Computed values

| Formula | Space group | Functional | Result |
|---|---|---|---|
| Ta$_2$Mo$_3$C$_5$ | P$\bar{6}$m2 | SevenNet-l3i5 (machine-learned potential) | shear modulus (Hill average) 156.7 GPa; Young's modulus (Hill average) 397.5 GPa; elastic constant C11 469.7 GPa; elastic constant C12 194.6 GPa; elastic constant C13 147.6 GPa; elastic constant C33 678.1 GPa |
| TaNbVSi6 | P2 | SevenNet-l3i5 (machine-learned potential) | shear modulus (Hill average) 68.61 GPa; Young's modulus (Hill average) 183.2 GPa |